Computed values

solid Mn2(C4H14NSi2)4 (C4H14NSi2 has SMILES C[SiH](C)[N-][SiH](C)C), 1 formula unit per primitive cell of the P$\bar{1}$ molecular crystal by rev-vdW-DF2 (remark: this method missed its lab check on differences between like compounds; melting and decomposition are ignored; this method overstates metal-organics' vapor pressures, on average over tenfold; the crystal's bond lengths may be wrong, to judge by measurements; a very soft mode may overstate the entropy and pressure; this functional's sublimation energies depend on the pseudopotentials) => log10 VP (Pa, 25 °C) -8.5, log10 VP (Pa, 150 °C) 0.0, log10 VP (Pa, 200 °C) 2.2, log10 VP (Pa, 250 °C) 3.9, sublimation temperature T$_{sub}$ at a vapour pressure of 1 mmHg 472 K
amorphous In-Zn oxide (In:Zn = 1:2), Zn atom (neighbours O at 1.89, 1.96, 1.99 and 2.00 Å; nearest metal Zn at 2.92 Å; 2.22 Å from the defect) at an O vacancy (charge +2; the missing O was bonded to 2 In and 2 Zn; nearest metals Zn at 2.2 Å, In at 2.5 Å, In at 2.6 Å, Zn at 2.7 Å and Zn at 3.1 Å) by HSE06 ΔSCF on r²SCAN geometries (remark: not checked against measurements; a learned potential made the glass; without the cell's charged background, about 0.2 eV higher per unit of positive charge) => XPS chemical shift ΔE$_b$ of the Zn 2p level relative to its mean in the defect-free film 0.13 eV
amorphous In-Ga-Zn-O (In:Ga:Zn = 10:1:1), O atom (bonded to 3 In and 1 Ga; 3.65 Å from the defect) at an O vacancy (charge +2; the missing O was bonded to 4 In; nearest metals In at 2.1 Å, In at 2.2 Å, In at 2.5 Å, In at 2.7 Å and In at 3.0 Å) by LAK on r²SCAN geometries (remark: such values missed their lab check; a learned potential made the glass; includes a lasting rearrangement of the glass) => ¹⁷O C_Q 1.99 MHz
a bilayer of GaSe-type GaInSe2 (Se-Ga-In-Se from the bottom) on SnSe2 in AbC AccA stacking, sites lettered from the bottom, anions in capitals, strained to a common lattice by optB86b-vdW (remark: not checked against measurements) => electrostatic potential step Δφ across the slab (vacuum above minus below) -112.3 mV, wavenumber of the rigid-layer shear mode 14.2 cm⁻¹, interlayer breathing mode of rigid layers 25.9 cm⁻¹
zircon-type hafnium(IV) silicate, La$_{Hf}$–V$_{O}$ complex, charge +2, spin 1/2, about C1 symmetry, nucleus: La with 7 O at 2.28 to 2.44 Å, part of the defect, 4.83 Å from the atom with the most spin by r²SCAN on HSE06 geometries (remark: the defect's images may have set the spin's place; the isotropic part lacks core polarization) => ¹³⁹La isotropic hyperfine coupling constant 19.4 MHz, anisotropic ¹³⁹La hyperfine coupling constant b (A∥ = a + 2b) 12.9 MHz
amorphous InGaZnO$_4$ generated with a cooling rate of 270 K/ps, O atom (bonded to 3 In; 3.22 Å from the defect) at an O vacancy with one H 4.6 Å away (charge +1; as H on metal; the missing O was bonded to 1 In and 3 Zn; the metals nearest to the vacant site are Zn at 1.9 Å, Zn at 2.3 Å, In at 2.6 Å, Zn at 2.9 Å and Ga at 3.2 Å) by r2SCAN (remark: such values missed their lab check; a learned potential made the glass; includes a lasting rearrangement of the glass) => ¹⁷O C_Q 5.50 MHz, quadrupolar asymmetry parameter η$_Q$ 0.56
CH$_3$CH$_2$NH$_2$* dissociation to CH$_2$CH$_2$NH$_2$* + H* on the CoSi$_2$(110) surface exposing both Co and Si by RPBE//rev-vdW-DF2 => barrier height from the adsorbed reactant to the transition state 1.22 eV, E$_a$,app (from the gas-phase reactant) 0.66 eV
a-GaZnO (Ga:Zn = 1:2), O atom (bonded to 4 Zn; 3.67 Å from the defect) at an O vacancy (charge 0; the missing O was bonded to 4 Zn; nearest metals Zn at 1.4 Å, Zn at 1.4 Å, Zn at 1.7 Å, Zn at 3.1 Å and Zn at 3.4 Å) by LAK on r²SCAN geometries (remark: such values missed their lab check; a learned potential made the glass) => ¹⁷O C_Q 2.27 MHz
bilayer of ZrSSe (S-Zr-Se from the bottom) on PtSe$_2$ in AbC CaB stacking, sites labeled bottom to top, uppercase for anions and lowercase for cations, strained to the same lattice parameter by optB86b-vdW (remark: not checked against measurements; sensitive to the choice of valence shells) => bilayer energy minus that of the AbC AbC stacking sequence 93.26 meV per unit cell, vertical separation between the closest atomic planes of neighboring layers 3.558 Å
amorphous Ti$_{35}$Al$_{15}$N$_{50}$ with one added La atom, initial guess: largest voids, structure relaxed, mean across sites by r2SCAN (remark: a learned potential made the glass) => Bader charge of La at the saddle point of the lowest-barrier hop 1.64 e, La Bader volume in the transition state for the lowest-barrier migration hop 19.3 Å3, La magnetic moment at the saddle point of the easiest hop 0 μB, closest-atom distance from La at the transition state of the lowest-barrier diffusion hop 2.35 Å
hexagonal pentatitanium trisilicide (space group P6$_3$/mcm, #193), vanadium interstitial by r2SCAN => V magnetic moment 0 μB, defect relaxation volume 13.2 Å3, d$_{min}$(V-Ti) 2.44 Å, d$_{min}$(V-Si) 3.15 Å
the aqueous oxidation of the Si-C bond of Si(OH)F2-CH3 (a cluster model of a low-k organosilicate) by peracetic acid, 3 further explicit waters, etchant at 1 mol/L, multistep oxidation by B3LYP-D4/C-PCM (remark: this method missed its lab check) => Gibbs free energy at 25 °C of the upper point relative to the lower point (points taken from the ωB97M-V barrier) 114.5 kJ/mol
otherwise clean InN(10-10), reaction C2H5* → H* + C2H4(g) (β-hydride elimination; the group's β H atom goes to a surface N atom that is three or more bonds from its site) at two bonded surface atoms (In-C2H5 and N-H), 1.61 nm² cell by transition-state theory on RPBE//r²SCAN+rVV10 (remark: not checked against measurements) => log10 of k in 1/s for the activated step at a temperature of 400 °C 6.8, log10 of k in 1/s for the activated step at a temperature of 550 °C 8.1, log10 of k in 1/s for the activated step at a temperature of 700 °C 8.9
Ti2AlC (space group P63/mmc), MAX-phase structure, in tension along [0001], other stresses relaxed by r2SCAN => length of the most stretched Ti–Al bond at 12.5% tensile strain 3.166 Å, length of the most stretched Ti–Al bond at 15% tensile strain 3.226 Å, length of the most stretched Ti–Al bond at 17.5% tensile strain 3.293 Å, length of the most stretched Ti–Al bond at 20% tensile strain 3.361 Å, length of the most stretched Ti–Al bond at 22.5% tensile strain 3.432 Å, length of the most stretched Ti–Al bond at 25% tensile strain 3.506 Å
sapphire (aluminium oxide), Ca$_{Al}$–Ge$_{Al}$ complex, most stable configuration of each charge state by r2SCAN (remark: one charge would lose its carrier to a band; not checked against measurements) => (+2/+1) thermodynamic transition level above the valence band edge -0.21 eV, dε(+2/+1)/dP, referenced to the VBM -9 meV/GPa, pressure coefficient of E$_C$ − ε(+2/+1) 58 meV/GPa
amorphous In-Ga-Zn-O (In:Ga:Zn = 5:1:3), O atom (bonded to 3 In; 1.46 Å from the defect) at interstitial H (charge +1; as a hydroxyl; nearest metals In at 2.6 Å, In at 2.6 Å, In at 2.7 Å, In at 2.7 Å and In at 2.8 Å) by HSE06 on r²SCAN geometries (remark: such values missed their lab check; a learned potential made the glass; the sign means little, as η is near 1) => ¹⁷O C_Q 2.46 MHz
polar orthorhombic (Pca21) HfO2 with Y on 6.25% of the cation sites and compensating vacancies on 1.56% of the O sites, clamped to the polar phase's (001) plane at +1% biaxial strain, in its own lowest orientation, one quasi-random Hf30Y2O63 cell by HSE06 on r²SCAN+rVV10 geometries (remark: not checked against measurements) => relative energy (polar Pca2_1 film = 0) -2.9 meV per formula unit
Si(100)-(2×1) with the dangling bond of every dimer atom saturated by one H, C atom (in C13H17HfO; bonded to H, 2 C and Hf; one of 8 alike) of the adsorbed product of the step Si-H* + Hf(MeCp)2Me(OMe) → Si-Hf(MeCp)2(OMe)* + CH4, surface concentration Γ = 0.85 nm⁻² by HSE06 ΔSCF on r²SCAN+rVV10 geometries (remark: not checked against measurements; the product may have lower forms) => core-level C 1s binding-energy shift (relative to C bonded to H, 2 C and Hf in gaseous Hf(MeCp)2Me(OMe), a mean over 4 such atoms) -0.25 eV
gas-phase dissociative ionization e⁻ + RhCp(vtms)(CO) → Rh(vtms)(CO) + Cp⁺ + 2 e⁻, vtms: vinyltrimethylsilane by ωB97M-V//ωB97X-D3(BJ) (remark: not checked against measurements) => thermochemical threshold at 0 K 11.77 eV
SiCl$_2$* → SiCl* + Cl* on C-precovered, Si-terminated Mo$_3$Si(110) (8.9 C/nm²), surface cell area 1.35 nm² by harmonic transition-state theory on rev-vdW-DF2 (remark: this method missed its lab check on clean surfaces' barriers; the saddle has no imaginary mode on a rigid slab; the surface itself rearranges; may include a further rebuilding of the surface; any barrier to entering the layer is left out) => log10 of the probability of reaction per impinging gas molecule at 300 °C, provided the layer does not block it 0.0
an extra Cs atom in porous organosilicate glass (SiCOH) with two methyl groups to three Si, charge +1, mean over cells' lowest sites by r2SCAN (remark: the glass is a bond-switching model) => Q$_B$(Cs) 0.94 e, net spin magnetization 0.0 μB
CdF$_2$(111), top Cd atom (originally bonded to 7 F) carrying 2 Me2amd (the surface has 2 F fewer; Me2amd = N,N'-dimethylacetamidinate), 1.50 nm² surface cell by r²SCAN+rVV10 (remark: a state may be metastable) => Cd Bader charge 1.42 e, total Bader charge on the ligands -0.97 e, outward shift of the Cd atom 0.20 Å, d$_{min}$(Cd–surface) 2.28 Å, remaining surface coordination of the Cd atom, ligands excluded 5
a-InGaO (In:Ga = 2:1), O atom (bonded to 4 In; 3.13 Å from the defect) at interstitial H (charge -1; as a hydroxyl; nearest metals Ga at 2.6 Å, In at 2.7 Å, In at 2.7 Å, In at 2.8 Å and Ga at 3.0 Å) by HSE06 on r²SCAN geometries (remark: such values missed their lab check; a learned potential made the glass; it may ionize in a larger cell; metals trap two of the electrons, and in HSE06 such forms are almost never as stable as charge +1) => ¹⁷O C_Q 3.12 MHz
amorphous hydrogenated silicon-rich nitride (SiN:H) with 13 atomic percent hydrogen (simulation cell Si$_{52}$N$_{56}$H$_{16}$), reaction Si-H + NH3 → Si-NH2 + H2 of one molecule with one Si-H bond, average of 3 typical bonds by PBE0-D3(BJ) on r²SCAN+rVV10 geometries (remark: barely checked against measurements; the glass is a bond-switching model; probably about 0.2 eV too low, to judge by coupled cluster on molecules; at some sites a higher saddle may lie on the way) => transition state energy E$_{TS}$ (referenced to the free gas and pristine glass) 1.29 eV